rev-vdW-DF2 run on the reaction cyclo[CCCH2CH2CCHCH2CH]* + O* → cyclo[CCCH2CH2CCCH2CH]* + OH* on Rh(211) (remark: this method missed its lab check) finished: activation energy relative to the separately adsorbed reactants = 1.31 eV
r²SCAN run on amorphous mixed oxide of indium, gallium and zinc in the atomic proportions 2:1:2, Ga atom (bonded to 5 O at 1.83 to 2.20 Å), no defects, quench #2 (remark: such values missed their lab check; a learned potential made the glass) finished: quadrupole interaction constant C_Q of the ⁷¹Ga nucleus = -31.1 MHz, EFG asymmetry parameter η = 0.58
r²SCAN run on monoclinic ZrO2 (space group P21/c), vacancy of O next to a vacancy of O, charge 0, on the O site with 4 Zr at 2.15 to 2.27 Å (remark: the vacancy's electrons may be shared out unevenly) finished: Bader effective charge of an individual Zr atom at a distance of 3.4 Å from the defect center = 2.40 e, mean QTAIM charge q(O) of 2 atoms 3.6 Å from the centre of the defect = -1.31 e, mean QTAIM charge q(O) of 2 atoms 3.8 Å from the centre of the defect = -1.38 e
r2SCAN+rVV10 run on bare wurtzite ZnO(10-10), top Zn atom (originally bonded to 3 O) carrying 1 hfac (the surface has 1 H on its O atoms), 1.34 nm² cell finished: Bader charge of the Zn atom = 1.37 e, total Bader charge of the ligands = -0.81 e, Zn atom outward displacement = 0.41 Å, shortest bond length between the Zn atom and the surface = 1.93 Å, number of unbroken bonds between the Zn atom and the surface = 3
transition-state theory with Eckart tunneling on PBE0-D3(BJ)//ωB97X-D3(BJ) run on gas-phase reaction MoO2Br2 + B(OH)(OSiH3)2 → MoO(OB(OSiH3)2)(OH)Br2, second reactant: a molecular model of boron's hydroxyl; surface modeled: silica (remark: not checked against measurements; part of the path wasn't followed, so the barrier may be higher) finished: decadic logarithm of the reaction rate constant in cm³ per molecule per second at 100 °C in the high-pressure limit = -26.7, decadic logarithm of the reaction rate constant in cm³ per molecule per second at 200 °C in the high-pressure limit = -24.6, decadic logarithm of the reaction rate constant in cm³ per molecule per second at 300 °C in the high-pressure limit = -23.1, decadic logarithm of the reaction rate constant in cm³ per molecule per second at 400 °C in the high-pressure limit = -22.1
HSE run on ZnTe, H interstitial, most favourable atomic arrangement for each defect charge (remark: not checked against measurements) finished: hydrostatic strain-induced shift in formation energy for charge state q = +1 at ΔV/V = -1.5%, with EF at the valence band maximum = 86 meV, hydrostatic strain-induced shift in formation energy for charge state q = +1 at ΔV/V = +1.5%, with EF at the valence band maximum = -84 meV, formation energy relative to the unstrained crystal at +2% biaxial strain in the (001) plane, most stable orientation, defect charge +1, Fermi energy at the valence band edge = -16 meV, change in defect formation energy at -1% strain under uniaxial stress along [110] for charge state +1, most favorable orientation, Fermi level at the VBM = 67 meV, change in defect formation energy at +1% strain under uniaxial stress along [110] for charge state +1, most favorable orientation, Fermi level at the VBM = -11 meV
r2SCAN+rVV10 run on freestanding HfO2 membrane with (100) faces and 6 cation layers, derived from the polar oIII polymorph (Pca2_1), c as the polar axis, 1 O removed from each side per 25 Å² cell, 2 Cl added for every O removed (remark: not checked against measurements) finished: surface stress along the 5.01 Å cell edge (tensile positive) = -2.89 N/m, surface stress σs perpendicular to the 5.01 Å cell vector (negative if compressive) = -4.95 N/m, absolute off-diagonal component of the surface stress tensor, with one axis along the 5.01 Å cell edge = 1.74 N/m
r2SCAN ΔSCF run on amorphous mixed oxide of indium, gallium and zinc in the atomic proportions 10:1:1, In atom (neighbours O at 2.12, 2.15, 2.16, 2.22, 2.38 and 2.63 Å; nearest metal Ga at 3.00 Å; 2.86 Å from the defect) at an O vacancy (charge +2; the missing O was bonded to 3 In; nearest metals In at 2.4 Å, In at 2.6 Å, In at 2.9 Å, In at 2.9 Å and Zn at 3.2 Å) (remark: not checked against measurements; a learned potential made the glass; without the cell's charged background, about 0.2 eV higher per unit of positive charge) finished: In 3d binding energy relative to the average for indium in the defect-free film = 0.96 eV
HSE run on orthorhombic GeSe, Sn atom occupying a Se lattice site (remark: a charge may not be stable) finished: zero-phonon line for hole capture in charge state -1 = 0.81 eV, Franck–Condon relaxation energy on hole trapping by the -1 charge state = 0.19 eV, mean phonon energy ħω for hole capture at q = -1 = 16 meV, lower bound on the HR factor for hole capture at charge -1 = 11.8, classical barrier ΔEb for non-radiative hole capture in the -1 charge state = 0.52 eV, photoluminescence peak energy for radiative recombination of a valence-band hole with the defect in charge state -1 = 0.62 eV
B3LYP-D4/C-PCM run on third intermediate in the aqueous cleavage of the Si-O bond of Si(OH)2F-OSiH3 (a cluster model of SiO2) by water (helped by acetic acid), 3 further explicit waters, etchant at 1 mol/L, associative path; at this point: adduct finished: silicon–oxygen separation along the bond to the leaving group = 1.888 Å
r2SCAN-D4//ωB97X-D3(BJ) run on reactant complex of the gas-phase reaction Ti(N(CH3)2)4 + Si(OH)(NH2)3 → Ti(OSi(NH2)3)(N(CH3)2)3 + HN(CH3)2, singlet; second reactant: a molecular model of a silanol on nitride; surface modeled: silicon nitride (remark: not checked against measurements) finished: relative enthalpy at 298 K (vs. separated reactants) = -39.0 kJ/mol
PBEsol + non-self-consistent spin-orbit coupling on rescaled r2SCAN geometries run on TaSi2 (space group P6222), free-standing (0001) slab, 0.44 nm thick,, 2 atomic layers thick, [10-10] transport direction, T = 300 K (remark: not checked against measurements) finished: G_ball/W (ΔEF = -0.2 eV) = 3.53 G₀/nm, G_ball/W (ΔEF = -0.1 eV) = 3.81 G₀/nm, G_ball/W (ΔEF = +0.1 eV) = 3.94 G₀/nm, G_ball/W (ΔEF = +0.2 eV) = 3.53 G₀/nm